formula, case, functional, remark, "IE shift vs. bare film (from bulk E_v, avg. of both faces) [eV]"
a free-standing (010) film of 6 cation layers cut from polar orthorhombic (Pca21) Hf0.5Zr0.5O2, "polar axis c, Hf and Zr in alternate planes, with 1 HCl taken up on each face per 27 Å² cell", r²SCAN+rVV10, not checked against measurements; the bare film is only metastable; sensitive to the arrangement of H, 0.55